Crystal	Case	Theory	Result
ZrO2:Ce (6.25 cat%) in the monoclinic P21/c phase	+1% biaxial strain relative to the polar phase's (111) plane, lowest-energy orientation for this phase, one Zr30Ce2O64 SQS cell	r2SCAN+rVV10	mean net Bader charge of Ce 2.40 e; mean net Bader charge of Zr 2.68 e; mean net Bader charge of O -1.33 e
P42/nmc-phase ZrO2 with 12.5% Ce on the cation sublattice, dopants filling neighbouring cation planes one by one, the planes normal to the b axis of the polar phase	Zr28Ce4O64 supercell, zero stress	r2SCAN+rVV10	mean net Bader charge of Ce 2.42 e; mean net Bader charge of Zr 2.69 e; mean net Bader charge of O -1.33 e
cerium-doped HfO2 in the polar Pca2_1 phase, Ce on 6.25% of cation sites	(001) thin film under +1% biaxial strain, one quasirandom Hf30Ce2O64 supercell	r2SCAN+rVV10	mean net Bader charge of Ce 2.42 e; mean net Bader charge of Hf 2.73 e; mean net Bader charge of O -1.36 e
polar orthorhombic (Pca21) Hf0.5Zr0.5O2 with Ce on 6.25% of the cation sites	(001) film at -2% biaxial strain, one quasi-random Hf15Zr15Ce2O64 cell	r2SCAN+rVV10	mean net Bader charge of Ce 2.41 e; mean net Bader charge of Hf 2.72 e; mean net Bader charge of Zr 2.69 e; mean net Bader charge of O -1.34 e